crystal  symmetry  case  method  remark  result
Cd5ZnBe2S8  C2  -  hybrid DFT (HSE06)  -  theoretical band gap 2.88 eV
Fe2LuSrO5  P4/mmm  -  r²SCAN+rVV10  -  magnetic moment 0.94 μB per atom
rock-salt mercuric oxide  -  -  rev-vdW-DF2  -  transverse speed of sound in a polycrystal 1.022 km/s; elastic Debye temperature 141.7 K
In2AgSn2Co3  R3m  -  hybrid DFT (HSE06)  doubtful: the cell isn't fully relaxed  theoretical band gap 0.00 eV
SnGa2ZnN4  Pm  -  hybrid DFT (HSE06)  -  theoretical smallest direct gap 1.540 eV; hole mass (harmonic mean over directions) 0.486 m_e
CaAu5Si2  Immm  +0.5% uniaxial strain along [010]  r²SCAN+SOC  -  density of states within about 0.2 eV of the Fermi level 0.301 states/eV per atom
SnCdTlKTe4  I222  -  sX-LDA  -  theoretical band gap 1.40 eV
RuSc6Se2  P-62m  at a pressure of 3 GPa  DFT (r2SCAN)  -  volume 19.4 Å³ per atom